Calculated properties

We ran HSE06 hybrid DFT on the Al<sub>Si</sub>-H<sub>i</sub> complex in 4H-carborundum (space group P6<sub>3</sub>mc) (4H polytype, charge -1, spin 1/2, on the quasi-cubic site of Si, about Cs symmetry, nucleus: C with 3 Si at 1.85 to 1.87 Å, 1 Al at 1.99 Å and 1 H at 2.06 Å, 2.06 Å from the atom with the most spin, mean of 2 alike) (remark: this charge is never the stable one) and found that its isotropic HFCC for ¹³C is 36.1 MHz, its b(¹³C) (where A∥ = a + 2b) is 5.29 MHz, its local spin population from Voronoi analysis is 0.052 electrons, its atomic s spin population ρ<sub>s</sub> (PAW sphere) is 0.005 electrons and its p-projected spin magnetization within the atom's PAW sphere is 0.025 electrons.

When a C<sub>i</sub> center in diamond (carbon) (charge +1, spin 1/2, about D2 symmetry, nucleus: C with 4 C at 1.52 to 1.54 Å, 4.64 Å from the atom with the most spin, mean of 4 alike) is calculated with PBEsol on HSE06 geometries, the isotropic HFCC for ¹³C is 3.28 MHz, the b(¹³C) (where A∥ = a + 2b) is 0.52 MHz and the local spin population from Voronoi analysis is 0.004 electrons.